First-principles data

| Compound | Space group | System | Functional | Bulk modulus B_0 [GPa] | experiment |
|---|---|---|---|---|---|
| galena (lead sulfide) | - | - | PBE | 53 | bulk modulus = 52 GPa |
| InGaSb2 | P3m1, No. 156 | on the lattice of InAlSb2 | PET-OMat-S (machine-learned potential) | 40 | - |
| Ta2Ti2CN3 | Pmm2, No. 25 | - | PET-MAD-S 1.6 (machine-learned potential) | 273 | - |
| cubic barium zirconate | - | started as Pm-3m | LDA | 175 | - |
| BaTaO3 | Pm-3m | - | PBEsol | 196 | - |
| RuCu | Pm-3m, No. 221 | - | PET-OMat-S (machine-learned potential) | 210 | - |
| P2MoO8 | Pnnm, No. 58 | - | PET-OMat-S (machine-learned potential) | 91 | - |
| SiGe | P63/mmc | - | GFN1-xTB (tight binding) | 104 | - |